First-principles data

compound & space group & theory & result & observed \\
\hline
Mn2NiTe & Cmme & r2SCAN & D_calc 6.04 g/cc; atomization energy per atom 3.63 eV/atom; DOS at E_F 0.276 per eV per atom & - \\
intermetallic Mn2BeAl & Fm-3m, no. 225 & r2SCAN & D_calc 4.88 g/cc; decomposition energy (negative if stable) 119 meV atom⁻¹; atomization energy per atom 3.60 eV/atom; DOS at E_F 0.46 per eV per atom & - \\
SrO2H2 & Pnma, no. 62 & r2SCAN & D_calc 3.47 g/cc; decomposition energy (negative if stable) -53 meV atom⁻¹; atomization energy per atom 4.40 eV/atom & - \\
SrFe2As2 (strontium iron arsenide) & I4/mmm, no. 139 & r2SCAN & D_calc 5.80 g/cc; atomization energy per atom 4.02 eV/atom; DOS at E_F 0.083 per eV per atom & density 6.098 g/cm³ (ThCr2Si2 type, single crystal, 250 K, single-crystal x-ray diffraction) \\
MnLaSiF & P4/nbm, no. 125 & r2SCAN & D_calc 5.48 g/cc; decomposition energy (negative if stable) 12 meV atom⁻¹; atomization energy per atom 5.08 eV/atom; DOS at E_F 0.41 per eV per atom & - \\
NaMn2GaO4 (sodium manganese gallium oxide) & I-42m, no. 121 & r2SCAN & D_calc 4.27 g/cc; decomposition energy (negative if stable) 36 meV atom⁻¹; atomization energy per atom 4.67 eV/atom & - \\
orthorhombic HfSrO3 & Pnma, no. 62 & r2SCAN & D_calc 7.64 g/cc; decomposition energy (negative if stable) -49 meV atom⁻¹; atomization energy per atom 6.99 eV/atom & density 7.6 g/cm³ (orthorhombic perovskite) \\
Sc2CBr & R-3m & r2SCAN & D_calc 4.41 g/cc; decomposition energy (negative if stable) 14 meV atom⁻¹; atomization energy per atom 5.42 eV/atom; DOS at E_F 0.54 per eV per atom & - \\
SrGeO4H2 & I-42d, no. 122 & r2SCAN & D_calc 4.16 g/cc; decomposition energy (negative if stable) 7 meV atom⁻¹; atomization energy per atom 4.68 eV/atom & - \\
MnNiAs (manganese nickel arsenide) & F-43m, no. 216 & r2SCAN & D_calc 7.10 g/cc; atomization energy per atom 4.00 eV/atom; DOS at E_F 0.29 per eV per atom & - \\
intermetallic MnNiAl & P4/mmm, no. 123 & r2SCAN & D_calc 6.27 g/cc; atomization energy per atom 4.23 eV/atom; DOS at E_F 0.359 per eV per atom & - \\
intermetallic MnFe4Co5 & C2/m, no. 12 & r2SCAN & D_calc 8.27 g/cc; decomposition energy (negative if stable) -1 meV atom⁻¹; atomization energy per atom 4.79 eV/atom; DOS at E_F 0.17 per eV per atom & - \\
MnCo3Si2 (manganese cobalt silicide) & P-3m1, no. 164 & r2SCAN & D_calc 7.38 g/cc; decomposition energy (negative if stable) 3 meV atom⁻¹; atomization energy per atom 4.94 eV/atom; DOS at E_F 0.22 per eV per atom & - \\
ZnYAsO & R-3m, no. 166 & r2SCAN & D_calc 5.85 g/cc; decomposition energy (negative if stable) 9 meV atom⁻¹; atomization energy per atom 4.84 eV/atom & - \\